Relaxed structures from a DFT study of these cases:
- HfCl4 adsorbed on a full inhibitor layer of 1,2-ethanedithiol (bound by ethanedithiol → C2H5S2* + ½ H2; 3.2 per nm²) on bare Ru(0001)
- the reaction [C2H4S2]H* + HfCl4 → [C2H4S2]HfCl3* + HCl at a full inhibitor layer of 1,2-ethanedithiol (bound by ethanedithiol → C2H5S2* + ½ H2; 3.2 per nm²) on bare Ru(0001)
- the reaction HfCl4 → HfCl3* + Cl* at a full inhibitor layer of 1,2-ethanedithiol (bound by ethanedithiol → C2H5S2* + ½ H2; 3.2 per nm²) on bare Ru(0001)
- HfCl4 adsorbed on a full inhibitor layer of 1,2-ethanedithiol (bound by ethanedithiol → C2H5S2* + ½ H2; 3.2 per nm²), less one molecule per cell, on bare Ru(0001)
- the reaction HfCl4 → HfCl3* + Cl* at a full inhibitor layer of 1,2-ethanedithiol (bound by ethanedithiol → C2H5S2* + ½ H2; 3.2 per nm²), less one molecule per cell, on bare Ru(0001)

They can include metastable forms and reference structures, such as a clean host or a free molecule. Learned potentials proposed many of the starting structures, and made any amorphous part.

A slab (C10Cl3H24HfRu100S10), relaxed in r2SCAN+rVV10 with the first 50 atoms held:
148
Lattice="13.485 0 0 -6.7425 11.6784 0 0 0 27.5" pbc="T T F"
Ru 0 1.557 6
Ru 2.697 1.557 6
Ru 5.394 1.557 6
Ru 8.091 1.557 6
Ru 10.788 1.557 6
Ru -1.349 3.893 6
Ru 1.348 3.893 6
Ru 4.045 3.893 6
Ru 6.742 3.893 6
Ru 9.439 3.893 6
Ru -2.697 6.229 6
Ru 0 6.229 6
Ru 2.697 6.229 6
Ru 5.394 6.229 6
Ru 8.091 6.229 6
Ru -4.046 8.564 6
Ru -1.349 8.564 6
Ru 1.348 8.564 6
Ru 4.045 8.564 6
Ru 6.742 8.564 6
Ru -5.394 10.9 6
Ru -2.697 10.9 6
Ru 0 10.9 6
Ru 2.697 10.9 6
Ru 5.394 10.9 6
Ru 1.348 0.779 8.126
Ru 4.045 0.779 8.126
Ru 6.742 0.779 8.126
Ru 9.439 0.779 8.126
Ru 12.136 0.779 8.126
Ru 0 3.114 8.126
Ru 2.697 3.114 8.126
Ru 5.394 3.114 8.126
Ru 8.091 3.114 8.126
Ru 10.788 3.114 8.126
Ru -1.349 5.45 8.126
Ru 1.348 5.45 8.126
Ru 4.045 5.45 8.126
Ru 6.742 5.45 8.126
Ru 9.439 5.45 8.126
Ru -2.697 7.786 8.126
Ru 0 7.786 8.126
Ru 2.697 7.786 8.126
Ru 5.394 7.786 8.126
Ru 8.091 7.786 8.126
Ru -4.046 10.121 8.126
Ru -1.349 10.121 8.126
Ru 1.348 10.121 8.126
Ru 4.045 10.121 8.126
Ru 6.742 10.121 8.126
Ru 10.785 1.546 10.227
Ru 0.006 1.557 10.242
Ru 2.689 1.563 10.234
Ru -1.351 3.886 10.243
Ru 1.348 3.89 10.237
Ru -2.705 6.233 10.249
Ru 0.004 6.218 10.225
Ru 2.702 6.217 10.219
Ru 8.097 6.225 10.244
Ru 4.047 8.55 10.24
Ru -4.039 8.555 10.245
Ru -1.354 8.559 10.229
Ru 1.356 8.572 10.23
Ru 6.749 8.556 10.232
Ru -5.396 10.899 10.25
Ru -2.698 10.897 10.244
Ru 2.693 10.913 10.246
Ru 5.406 10.895 10.239
Ru 5.402 1.57 10.251
Ru 8.083 1.557 10.285
Ru 4.051 3.907 10.261
Ru 6.737 3.882 10.264
Ru 9.435 3.886 10.258
Ru 5.377 6.215 10.265
Ru -0.001 10.904 10.253
Ru 1.349 0.748 12.336
Ru 4.059 0.783 12.292
Ru 9.458 0.794 12.328
Ru 12.16 0.756 12.3
Ru 0.026 3.125 12.322
Ru 2.689 3.11 12.339
Ru 5.415 3.09 12.335
Ru 10.803 3.108 12.286
Ru -1.338 5.445 12.314
Ru 1.328 5.45 12.278
Ru 6.73 5.453 12.304
Ru 9.455 5.46 12.329
Ru -2.685 7.802 12.325
Ru 0.003 7.782 12.273
Ru 2.694 7.802 12.276
Ru 5.429 7.818 12.308
Ru 8.091 7.778 12.309
Ru -4.059 10.12 12.313
Ru -1.339 10.121 12.292
Ru 1.379 10.132 12.326
Ru 4.04 10.12 12.313
Ru 6.717 10.122 12.283
Ru 6.734 0.771 12.367
Ru 8.099 3.133 12.376
Ru 4.08 5.42 12.58
S 2.462 6.283 14.01
S 10.878 1.446 14.057
S -1.275 8.443 14.056
S 6.781 8.367 14.136
S 1.294 3.199 14.245
S -2.67 5.451 14.212
S 2.709 10.09 14.228
S -4.746 11.228 14.238
S 5.175 0.643 14.271
S 5.601 5.138 14.307
Cl 8.383 3.418 14.921
H -5.74 10.601 14.928
H 10.825 4.372 15.049
H 1.211 2.155 15.119
Hf 6.057 2.767 15.12
H 2.719 9.002 15.056
H 0.044 4.905 15.335
H -3.647 7.318 15.347
H -2.169 10.233 15.332
H 8.482 0.258 15.389
H 4.608 7.025 15.477
C 1.023 4.489 15.578
C 5.506 6.427 15.649
C -2.777 6.704 15.588
C -2.299 11.276 15.611
C 2.633 11.35 15.583
C 10.589 0.553 15.67
C 2.07 5.569 15.676
H 7.649 6.69 15.655
C 6.736 7.288 15.656
C -1.539 7.549 15.679
C -3.748 11.643 15.763
H 11.509 0.004 15.879
H -0.637 6.966 15.869
H 2.873 1.028 15.974
H 3.001 5.196 16.096
H 1.699 6.404 16.278
H 10.425 1.324 16.427
H -1.641 8.317 16.45
H 0.977 3.922 16.511
H -2.96 6.124 16.497
H 6.739 7.965 16.515
H 2.488 10.781 16.505
H -1.734 11.521 16.512
Cl 4.199 3.193 16.638
H 5.401 5.86 16.579
H -4.213 11.056 16.559
Cl 6.935 1.458 17.035

A slab (C8Cl4H20HfRu100S8), relaxed in r2SCAN+rVV10 with the first 50 atoms held:
141
Lattice="13.485 0 0 -6.7425 11.6784 0 0 0 22.5" pbc="T T F"
Ru 0 1.557 6
Ru 2.697 1.557 6
Ru 5.394 1.557 6
Ru 8.091 1.557 6
Ru 10.788 1.557 6
Ru -1.349 3.893 6
Ru 1.348 3.893 6
Ru 4.045 3.893 6
Ru 6.742 3.893 6
Ru 9.439 3.893 6
Ru -2.697 6.229 6
Ru 0 6.229 6
Ru 2.697 6.229 6
Ru 5.394 6.229 6
Ru 8.091 6.229 6
Ru -4.046 8.564 6
Ru -1.349 8.564 6
Ru 1.348 8.564 6
Ru 4.045 8.564 6
Ru 6.742 8.564 6
Ru -5.394 10.9 6
Ru -2.697 10.9 6
Ru 0 10.9 6
Ru 2.697 10.9 6
Ru 5.394 10.9 6
Ru 1.348 0.779 8.126
Ru 4.045 0.779 8.126
Ru 6.742 0.779 8.126
Ru 9.439 0.779 8.126
Ru 12.136 0.779 8.126
Ru 0 3.114 8.126
Ru 2.697 3.114 8.126
Ru 5.394 3.114 8.126
Ru 8.091 3.114 8.126
Ru 10.788 3.114 8.126
Ru -1.349 5.45 8.126
Ru 1.348 5.45 8.126
Ru 4.045 5.45 8.126
Ru 6.742 5.45 8.126
Ru 9.439 5.45 8.126
Ru -2.697 7.786 8.126
Ru 0 7.786 8.126
Ru 2.697 7.786 8.126
Ru 5.394 7.786 8.126
Ru 8.091 7.786 8.126
Ru -4.046 10.121 8.126
Ru -1.349 10.121 8.126
Ru 1.348 10.121 8.126
Ru 4.045 10.121 8.126
Ru 6.742 10.121 8.126
Ru 10.791 1.546 10.229
Ru 2.681 1.569 10.213
Ru 5.395 1.56 10.23
Ru 8.09 1.56 10.243
Ru 9.43 3.898 10.249
Ru -2.701 6.227 10.237
Ru 0 6.228 10.212
Ru 2.699 6.223 10.226
Ru 8.084 6.227 10.249
Ru -4.039 8.557 10.247
Ru -1.349 8.557 10.227
Ru 4.038 8.562 10.246
Ru 6.746 8.561 10.237
Ru -2.695 10.902 10.232
Ru 2.69 10.901 10.249
Ru 0.001 1.562 10.268
Ru -1.329 3.893 10.275
Ru 1.352 3.891 10.253
Ru 4.042 3.893 10.266
Ru 6.741 3.893 10.263
Ru 5.399 6.222 10.252
Ru 1.346 8.564 10.259
Ru -5.396 10.9 10.257
Ru 0.003 10.907 10.25
Ru 5.403 10.902 10.264
Ru 1.37 0.779 12.342
Ru 4.06 0.802 12.288
Ru 6.753 0.77 12.32
Ru 9.43 0.799 12.313
Ru 12.142 0.766 12.317
Ru 2.701 3.132 12.302
Ru 5.384 3.116 12.324
Ru 8.092 3.125 12.281
Ru 10.78 3.119 12.286
Ru -1.333 5.448 12.342
Ru 4.008 5.437 12.325
Ru 1.332 5.451 12.272
Ru 9.457 5.468 12.338
Ru 2.693 7.719 12.299
Ru -2.666 7.808 12.299
Ru 0.017 7.76 12.319
Ru 5.422 7.789 12.285
Ru 8.1 7.781 12.308
Ru -4.028 10.139 12.313
Ru -1.342 10.106 12.3
Ru 1.358 10.134 12.333
Ru 4.024 10.123 12.33
Ru 6.732 10.131 12.318
Ru 0.053 3.112 12.382
Ru 6.749 5.42 12.369
S 10.778 1.478 14.046
S 5.368 1.388 14.091
S 6.773 8.447 14.064
S -1.349 8.58 14.099
S -2.692 5.488 14.225
S 2.639 10.133 14.25
S -4.516 11.399 14.227
Cl 3.409 6.775 14.496
Hf 1.783 4.764 14.733
S 7.033 5.031 14.691
Cl 0.163 2.957 14.996
H 6.03 4.184 15.034
H 10.807 4.381 15.023
H -5.487 10.884 15.041
H 2.575 9.077 15.109
H -3.495 8.522 15.153
H 8.352 0.338 15.313
H -1.64 11.08 15.386
C 4.701 0.407 15.533
C -2.544 8.089 15.467
C 2.494 11.433 15.576
C 3.199 0.411 15.666
C 10.458 0.628 15.676
C -2.629 6.606 15.718
H 2.811 1.418 15.82
H 5.35 6.327 15.822
C 7.014 7.689 15.751
H 11.365 0.068 15.907
C 6.433 6.307 15.903
H 8.089 7.718 15.932
Cl 3.587 3.829 16.065
H -1.76 6.247 16.266
Cl 0.692 6.182 16.339
H -3.542 6.362 16.27
H 5.131 0.858 16.431
H 10.312 1.415 16.419
H -2.185 8.578 16.377
H 6.517 8.361 16.455
H 2.32 10.879 16.503
H -3.834 11.456 16.51
H 6.708 5.906 16.882

A slab (C8Cl4H20HfRu100S8), relaxed in r2SCAN+rVV10 with the first 50 atoms held:
141
Lattice="13.485 0 0 -6.7425 11.6784 0 0 0 22.5" pbc="T T F"
Ru 0 1.557 6
Ru 2.697 1.557 6
Ru 5.394 1.557 6
Ru 8.091 1.557 6
Ru 10.788 1.557 6
Ru -1.349 3.893 6
Ru 1.348 3.893 6
Ru 4.045 3.893 6
Ru 6.742 3.893 6
Ru 9.439 3.893 6
Ru -2.697 6.229 6
Ru 0 6.229 6
Ru 2.697 6.229 6
Ru 5.394 6.229 6
Ru 8.091 6.229 6
Ru -4.046 8.564 6
Ru -1.349 8.564 6
Ru 1.348 8.564 6
Ru 4.045 8.564 6
Ru 6.742 8.564 6
Ru -5.394 10.9 6
Ru -2.697 10.9 6
Ru 0 10.9 6
Ru 2.697 10.9 6
Ru 5.394 10.9 6
Ru 1.348 0.779 8.126
Ru 4.045 0.779 8.126
Ru 6.742 0.779 8.126
Ru 9.439 0.779 8.126
Ru 12.136 0.779 8.126
Ru 0 3.114 8.126
Ru 2.697 3.114 8.126
Ru 5.394 3.114 8.126
Ru 8.091 3.114 8.126
Ru 10.788 3.114 8.126
Ru -1.349 5.45 8.126
Ru 1.348 5.45 8.126
Ru 4.045 5.45 8.126
Ru 6.742 5.45 8.126
Ru 9.439 5.45 8.126
Ru -2.697 7.786 8.126
Ru 0 7.786 8.126
Ru 2.697 7.786 8.126
Ru 5.394 7.786 8.126
Ru 8.091 7.786 8.126
Ru -4.046 10.121 8.126
Ru -1.349 10.121 8.126
Ru 1.348 10.121 8.126
Ru 4.045 10.121 8.126
Ru 6.742 10.121 8.126
Ru 10.79 1.545 10.232
Ru 2.681 1.569 10.209
Ru 5.394 1.56 10.229
Ru 8.093 1.561 10.249
Ru 0.007 6.223 10.201
Ru 2.694 6.22 10.231
Ru 5.397 6.224 10.241
Ru -4.037 8.56 10.247
Ru -1.342 8.561 10.237
Ru 4.035 8.562 10.24
Ru 6.745 8.561 10.234
Ru -2.693 10.903 10.226
Ru -0.003 10.906 10.244
Ru 2.689 10.902 10.249
Ru 0 1.561 10.266
Ru -1.337 3.889 10.27
Ru 1.352 3.897 10.254
Ru 4.041 3.889 10.261
Ru 6.737 3.891 10.264
Ru 9.432 3.898 10.258
Ru -2.698 6.23 10.259
Ru 8.096 6.224 10.255
Ru 1.346 8.555 10.257
Ru -5.398 10.896 10.256
Ru 5.404 10.901 10.265
Ru 1.37 0.779 12.338
Ru 4.057 0.797 12.284
Ru 6.752 0.767 12.318
Ru 9.435 0.792 12.316
Ru 12.143 0.766 12.318
Ru 2.7 3.13 12.303
Ru 5.375 3.109 12.332
Ru 8.082 3.12 12.288
Ru 10.781 3.113 12.292
Ru -1.325 5.45 12.334
Ru 4.011 5.442 12.325
Ru 6.738 5.423 12.34
Ru 1.319 5.466 12.281
Ru 2.693 7.715 12.304
Ru -2.693 7.817 12.284
Ru -0.017 7.775 12.342
Ru 5.424 7.795 12.273
Ru 8.101 7.782 12.311
Ru -4.021 10.137 12.312
Ru -1.341 10.066 12.314
Ru 1.357 10.131 12.329
Ru 4.025 10.118 12.327
Ru 6.73 10.129 12.317
Ru 0.05 3.112 12.38
Ru 9.463 5.461 12.371
S 5.361 1.398 14.073
S 10.78 1.458 14.06
S 6.75 8.425 14.071
S -2.597 5.436 14.23
S 2.644 10.098 14.241
S -4.504 11.394 14.217
S -0.89 8.813 14.277
H -3.339 8.226 14.414
Cl 3.555 6.689 14.481
S 6.967 4.896 14.612
Hf 1.907 4.693 14.71
Cl 0.192 2.965 14.983
H -5.47 10.866 15.029
H -2.475 4.373 15.076
C -2.448 8.103 15.062
H 2.543 9.029 15.081
H 5.735 4.708 15.161
H 8.368 0.289 15.343
H 8.508 6.47 15.4
H -1.606 11.147 15.443
C 4.695 0.463 15.544
C -2.334 6.691 15.568
C 2.513 11.381 15.585
C 3.193 0.421 15.662
C 10.482 0.571 15.678
C 7.486 6.269 15.719
C 6.675 7.543 15.706
H 2.774 1.415 15.817
H 11.391 0.003 15.882
H 5.621 7.373 15.927
H -2.617 8.78 15.906
H -1.346 6.469 15.972
Cl 3.68 3.766 16.102
H -3.089 6.488 16.332
H 5.096 0.966 16.428
H 10.352 1.343 16.438
Cl 0.915 6.083 16.413
H 7.09 8.239 16.44
H 2.352 10.814 16.505
H -3.827 11.456 16.502
H 7.497 5.845 16.728

A slab (C8H20Ru100S8), relaxed in r2SCAN+rVV10 with the first 50 atoms held:
136
Lattice="13.485 0 0 -6.7425 11.6784 0 0 0 25" pbc="T T F"
Ru 0 1.557 6
Ru 2.697 1.557 6
Ru 5.394 1.557 6
Ru 8.091 1.557 6
Ru 10.788 1.557 6
Ru -1.349 3.893 6
Ru 1.348 3.893 6
Ru 4.045 3.893 6
Ru 6.742 3.893 6
Ru 9.439 3.893 6
Ru -2.697 6.229 6
Ru 0 6.229 6
Ru 2.697 6.229 6
Ru 5.394 6.229 6
Ru 8.091 6.229 6
Ru -4.046 8.564 6
Ru -1.349 8.564 6
Ru 1.348 8.564 6
Ru 4.045 8.564 6
Ru 6.742 8.564 6
Ru -5.394 10.9 6
Ru -2.697 10.9 6
Ru 0 10.9 6
Ru 2.697 10.9 6
Ru 5.394 10.9 6
Ru 1.348 0.779 8.126
Ru 4.045 0.779 8.126
Ru 6.742 0.779 8.126
Ru 9.439 0.779 8.126
Ru 12.136 0.779 8.126
Ru 0 3.114 8.126
Ru 2.697 3.114 8.126
Ru 5.394 3.114 8.126
Ru 8.091 3.114 8.126
Ru 10.788 3.114 8.126
Ru -1.349 5.45 8.126
Ru 1.348 5.45 8.126
Ru 4.045 5.45 8.126
Ru 6.742 5.45 8.126
Ru 9.439 5.45 8.126
Ru -2.697 7.786 8.126
Ru 0 7.786 8.126
Ru 2.697 7.786 8.126
Ru 5.394 7.786 8.126
Ru 8.091 7.786 8.126
Ru -4.046 10.121 8.126
Ru -1.349 10.121 8.126
Ru 1.348 10.121 8.126
Ru 4.045 10.121 8.126
Ru 6.742 10.121 8.126
Ru 10.789 1.543 10.233
Ru 0.001 1.565 10.244
Ru 2.685 1.562 10.231
Ru 5.392 1.56 10.23
Ru -1.34 3.885 10.248
Ru 1.341 3.897 10.249
Ru 4.051 3.891 10.246
Ru 0.019 6.222 10.239
Ru 5.39 6.227 10.249
Ru -1.34 8.557 10.242
Ru 1.348 8.554 10.245
Ru 4.035 8.557 10.238
Ru 6.747 8.562 10.231
Ru -2.695 10.902 10.232
Ru -0.006 10.904 10.245
Ru 2.69 10.906 10.248
Ru 8.094 1.56 10.253
Ru 6.735 3.891 10.267
Ru 9.43 3.902 10.257
Ru -2.692 6.231 10.256
Ru 2.696 6.227 10.254
Ru 8.093 6.229 10.262
Ru -4.04 8.561 10.252
Ru -5.398 10.894 10.255
Ru 5.409 10.898 10.263
Ru 1.352 0.795 12.347
Ru 4.061 0.788 12.288
Ru 6.759 0.771 12.323
Ru 9.444 0.797 12.329
Ru 12.157 0.776 12.323
Ru 0.057 3.132 12.29
Ru 5.369 3.128 12.34
Ru 8.087 3.116 12.286
Ru 10.786 3.119 12.293
Ru 2.659 3.156 12.283
Ru -1.307 5.426 12.332
Ru 1.373 5.435 12.305
Ru 4.012 5.453 12.291
Ru 2.704 7.713 12.286
Ru -2.706 7.814 12.286
Ru 5.366 7.762 12.317
Ru 8.096 7.782 12.322
Ru -4.019 10.138 12.33
Ru -1.34 10.056 12.325
Ru 1.359 10.125 12.326
Ru 4.027 10.11 12.317
Ru 6.727 10.128 12.324
Ru 6.73 5.425 12.355
Ru 9.475 5.465 12.379
Ru -0.001 7.778 12.352
S 5.369 1.443 14.067
S 10.816 1.457 14.081
S 6.706 8.425 14.056
S -2.553 5.429 14.229
S 2.671 10.06 14.213
S -4.519 11.457 14.219
S -0.81 8.842 14.303
H -3.225 8.197 14.487
S 7.003 4.919 14.62
H 2.598 8.972 15.038
H -2.482 4.364 15.083
C -2.321 8.087 15.118
H -5.464 10.942 15.069
H 5.772 4.76 15.17
H 8.417 0.236 15.355
H 8.505 6.552 15.399
C 4.636 0.575 15.549
H 2.787 1.697 15.55
H -1.748 11.223 15.465
C 3.133 0.662 15.604
C -2.156 6.66 15.578
C 2.564 11.323 15.583
C 10.537 0.507 15.674
C 7.491 6.31 15.726
C 6.62 7.543 15.697
H 4.704 11.606 15.843
H -1.129 6.434 15.875
H 5.566 7.318 15.873
H -2.493 8.736 15.983
H 5.066 1.045 16.438
H -2.834 6.432 16.405
H 6.97 8.256 16.449
H 2.759 0.199 16.522
H 10.422 1.254 16.462
H 2.407 10.746 16.498
H 7.528 5.89 16.737

A slab (C8Cl4H20HfRu100S8), relaxed in r2SCAN+rVV10 with the first 50 atoms held:
141
Lattice="13.485 0 0 -6.7425 11.6784 0 0 0 22.5" pbc="T T F"
Ru 0 1.557 6
Ru 2.697 1.557 6
Ru 5.394 1.557 6
Ru 8.091 1.557 6
Ru 10.788 1.557 6
Ru -1.349 3.893 6
Ru 1.348 3.893 6
Ru 4.045 3.893 6
Ru 6.742 3.893 6
Ru 9.439 3.893 6
Ru -2.697 6.229 6
Ru 0 6.229 6
Ru 2.697 6.229 6
Ru 5.394 6.229 6
Ru 8.091 6.229 6
Ru -4.046 8.564 6
Ru -1.349 8.564 6
Ru 1.348 8.564 6
Ru 4.045 8.564 6
Ru 6.742 8.564 6
Ru -5.394 10.9 6
Ru -2.697 10.9 6
Ru 0 10.9 6
Ru 2.697 10.9 6
Ru 5.394 10.9 6
Ru 1.348 0.779 8.126
Ru 4.045 0.779 8.126
Ru 6.742 0.779 8.126
Ru 9.439 0.779 8.126
Ru 12.136 0.779 8.126
Ru 0 3.114 8.126
Ru 2.697 3.114 8.126
Ru 5.394 3.114 8.126
Ru 8.091 3.114 8.126
Ru 10.788 3.114 8.126
Ru -1.349 5.45 8.126
Ru 1.348 5.45 8.126
Ru 4.045 5.45 8.126
Ru 6.742 5.45 8.126
Ru 9.439 5.45 8.126
Ru -2.697 7.786 8.126
Ru 0 7.786 8.126
Ru 2.697 7.786 8.126
Ru 5.394 7.786 8.126
Ru 8.091 7.786 8.126
Ru -4.046 10.121 8.126
Ru -1.349 10.121 8.126
Ru 1.348 10.121 8.126
Ru 4.045 10.121 8.126
Ru 6.742 10.121 8.126
Ru 10.794 1.549 10.247
Ru 5.395 1.559 10.233
Ru 8.104 1.557 10.248
Ru -1.35 3.887 10.225
Ru 1.347 3.888 10.233
Ru 9.421 3.895 10.237
Ru -2.706 6.232 10.24
Ru 0.007 6.215 10.249
Ru 2.698 6.226 10.231
Ru -4.048 8.545 10.238
Ru -1.349 8.548 10.222
Ru 1.353 8.567 10.233
Ru 4.038 8.568 10.244
Ru 6.747 8.56 10.234
Ru -2.694 10.903 10.233
Ru 0.002 10.904 10.246
Ru 0.014 1.552 10.261
Ru 2.677 1.562 10.258
Ru 4.048 3.889 10.274
Ru 6.743 3.884 10.258
Ru 5.385 6.215 10.261
Ru 8.075 6.23 10.251
Ru -5.401 10.903 10.255
Ru 2.697 10.917 10.253
Ru 5.41 10.9 10.265
Ru 4.08 0.786 12.296
Ru 6.756 0.781 12.32
Ru 9.462 0.834 12.338
Ru 5.404 3.121 12.305
Ru 8.094 3.121 12.28
Ru 10.798 3.11 12.299
Ru -0.015 3.151 12.282
Ru -1.358 5.433 12.333
Ru 1.346 5.439 12.303
Ru 4.007 5.459 12.305
Ru 9.441 5.455 12.319
Ru 2.687 7.744 12.284
Ru -2.686 7.805 12.313
Ru -0.001 7.779 12.281
Ru 5.4 7.782 12.293
Ru 8.097 7.773 12.317
Ru -4.016 10.122 12.281
Ru -1.33 10.118 12.281
Ru 1.362 10.138 12.313
Ru 4.023 10.128 12.325
Ru 6.728 10.129 12.325
Ru 1.376 0.755 12.446
Ru 12.158 0.768 12.37
Ru 2.653 3.117 12.351
Ru 6.736 5.418 12.374
S 6.732 8.477 14.037
S 5.389 1.33 14.128
S -1.294 8.447 14.062
S 10.945 1.501 14.224
S -2.765 5.444 14.218
S 2.622 10.101 14.223
S -4.384 11.255 14.216
Cl 2.616 6.331 14.283
Hf 0.096 2.264 14.695
S 6.892 5.165 14.727
Cl 2.433 3.074 14.923
H 6.032 4.165 15.033
H 10.709 4.368 15.047
H -5.324 10.683 15.016
H 8.278 0.358 15.093
H 2.579 9.056 15.102
H -1.357 10.874 15.207
H 4.941 6.47 15.312
H -3.674 7.321 15.396
C 4.91 0.137 15.485
C 2.358 11.434 15.486
C -2.801 6.695 15.593
C 10.336 0.569 15.733
C 5.947 6.407 15.727
C -1.539 7.511 15.657
C 6.603 7.764 15.746
C -3.312 11.66 15.709
H -0.652 6.89 15.795
H 2.98 0.872 16.142
H 4.441 11.645 16.057
H 7.614 7.742 16.159
Cl -0.625 3.936 16.286
H 5.998 8.469 16.321
Cl 0.107 0.506 16.414
H 5.363 0.526 16.401
H -3.501 10.809 16.369
H 2.041 10.918 16.397
H 10.151 1.348 16.478
H -2.941 6.106 16.504
H -1.601 8.257 16.453
H 5.906 5.997 16.74

A slab (C8Cl4H20HfRu100S8), relaxed in r2SCAN+rVV10 with the first 50 atoms held:
141
Lattice="13.485 0 0 -6.7425 11.6784 0 0 0 22.5" pbc="T T F"
Ru 0 1.557 6
Ru 2.697 1.557 6
Ru 5.394 1.557 6
Ru 8.091 1.557 6
Ru 10.788 1.557 6
Ru -1.349 3.893 6
Ru 1.348 3.893 6
Ru 4.045 3.893 6
Ru 6.742 3.893 6
Ru 9.439 3.893 6
Ru -2.697 6.229 6
Ru 0 6.229 6
Ru 2.697 6.229 6
Ru 5.394 6.229 6
Ru 8.091 6.229 6
Ru -4.046 8.564 6
Ru -1.349 8.564 6
Ru 1.348 8.564 6
Ru 4.045 8.564 6
Ru 6.742 8.564 6
Ru -5.394 10.9 6
Ru -2.697 10.9 6
Ru 0 10.9 6
Ru 2.697 10.9 6
Ru 5.394 10.9 6
Ru 1.348 0.779 8.126
Ru 4.045 0.779 8.126
Ru 6.742 0.779 8.126
Ru 9.439 0.779 8.126
Ru 12.136 0.779 8.126
Ru 0 3.114 8.126
Ru 2.697 3.114 8.126
Ru 5.394 3.114 8.126
Ru 8.091 3.114 8.126
Ru 10.788 3.114 8.126
Ru -1.349 5.45 8.126
Ru 1.348 5.45 8.126
Ru 4.045 5.45 8.126
Ru 6.742 5.45 8.126
Ru 9.439 5.45 8.126
Ru -2.697 7.786 8.126
Ru 0 7.786 8.126
Ru 2.697 7.786 8.126
Ru 5.394 7.786 8.126
Ru 8.091 7.786 8.126
Ru -4.046 10.121 8.126
Ru -1.349 10.121 8.126
Ru 1.348 10.121 8.126
Ru 4.045 10.121 8.126
Ru 6.742 10.121 8.126
Ru 5.395 1.555 10.236
Ru 8.101 1.559 10.238
Ru 10.798 1.555 10.243
Ru -1.351 3.894 10.211
Ru 1.34 3.885 10.25
Ru 9.42 3.903 10.231
Ru -2.707 6.232 10.244
Ru 0.011 6.217 10.249
Ru 2.696 6.224 10.233
Ru -4.048 8.546 10.238
Ru -1.348 8.548 10.224
Ru 1.353 8.576 10.246
Ru 4.037 8.559 10.231
Ru 6.748 8.564 10.233
Ru -2.691 10.905 10.237
Ru 2.7 10.91 10.248
Ru 0.01 1.551 10.261
Ru 2.676 1.565 10.259
Ru 4.048 3.889 10.271
Ru 6.736 3.882 10.254
Ru 5.386 6.215 10.259
Ru 8.077 6.23 10.256
Ru -5.398 10.905 10.258
Ru 0.009 10.899 10.255
Ru 5.418 10.899 10.251
Ru 4.077 0.788 12.295
Ru 6.761 0.783 12.332
Ru 9.41 0.814 12.275
Ru -0.023 3.136 12.296
Ru 5.404 3.119 12.301
Ru 8.097 3.111 12.27
Ru 10.762 3.062 12.311
Ru -1.355 5.431 12.329
Ru 1.344 5.442 12.311
Ru 9.442 5.448 12.327
Ru 4.01 5.46 12.306
Ru 2.69 7.747 12.281
Ru -2.689 7.803 12.313
Ru -0.001 7.774 12.283
Ru 5.399 7.782 12.288
Ru 8.099 7.773 12.318
Ru -4.019 10.123 12.285
Ru -1.331 10.119 12.281
Ru 4.034 10.126 12.298
Ru 6.724 10.136 12.322
Ru 12.125 0.779 12.362
Ru 2.665 3.117 12.361
Ru 6.736 5.412 12.368
Ru 1.388 10.162 12.36
Ru 1.373 0.765 12.452
S 6.727 8.471 14.04
S 5.388 1.298 14.138
S -1.296 8.456 14.051
S -2.736 5.445 14.225
S 2.842 10.16 14.245
S -4.409 11.252 14.223
S 11.28 1.858 14.254
Cl 2.612 6.344 14.279
S 6.88 5.147 14.719
Hf 0.317 2.377 14.766
H 9.006 1.364 14.925
Cl 2.664 3.112 14.941
H 6.02 4.145 15.022
H -5.35 10.681 15.025
H 10.782 4.377 15.065
H 2.929 9.061 15.051
H -1.378 10.821 15.178
H 4.93 6.457 15.292
C 9.978 1.1 15.359
H -3.665 7.324 15.381
C 4.906 0.086 15.474
C -2.787 6.709 15.587
C 3.356 11.301 15.633
C 5.931 6.388 15.716
C -1.535 7.542 15.654
C 6.593 7.742 15.744
C -3.316 11.624 15.712
H -0.643 6.934 15.802
H 4.387 11.021 15.857
H 2.993 0.832 16.168
H 7.603 7.711 16.159
H 10.097 1.637 16.305
Cl -0.299 4.166 16.261
H 5.99 8.442 16.328
H 5.373 0.451 16.393
H -1.612 8.293 16.445
H -3.508 10.763 16.358
Cl 0.085 0.607 16.453
H -2.926 6.128 16.502
H 2.711 11.033 16.474
H 5.88 5.974 16.727
